Al3P2As (P3m1, No. 156), (11-20) facet, film thickness 9.8 Å by HSE06@PBE => calculated electronic band gap 1.6 eV
Zr2CN (P4/mmm), (110) surface, 11.5 Å film by r²SCAN => calculated electronic band gap 0.0 eV
ordered In0.5Al0.5Sb (R3m, No. 160), (11-20) facet, film thickness 4.5 Å by HSE06@PBE => calculated electronic band gap 1.8 eV
Mg2SSe (P3m1) by revTPSS => calculated electronic band gap 3.0 eV
Cd12S9Te2Se (P31m) by r²SCAN => calculated electronic band gap 0.6 eV
tetragonal SiS2 (I-42d, No. 122), (110) facet, film thickness 11.4 Å by PBE0@PBE => calculated electronic band gap 4.3 eV
CdPbS2 (R-3m, No. 166), (10-10) facet, film thickness 3.5 Å by PBE0@PBE => calculated electronic band gap 2.0 eV
NiCoSi4 (C2/m, No. 12), (100) facet, film thickness 6.2 Å by DFT-LDA => calculated electronic band gap 0.0 eV
face-centered cubic Pd, (001) facet, film thickness 9.7 Å by GGA-PBE => calculated electronic band gap 0.0 eV; vs experiment: bulk Pd (Fm-3m): band gap 0 eV (a metal, no gap)
B2 CdAg, (110) facet, film thickness 4.7 Å by r2SCAN+D3(BJ) => calculated electronic band gap 0.0 eV; vs experiment: bulk CdAg (Pm-3m): band gap 0 eV (metallic, no gap)
ordered AlP0.75As0.25 (Cm, No. 8), (010) facet, film thickness 5.9 Å by rSCAN => calculated electronic band gap 0.6 eV
ordered Sn0.5Ge0.5Sb2Te4 (C2/m, No. 12), sheet, 2 ML by HSEsol => calculated electronic band gap 0.6 eV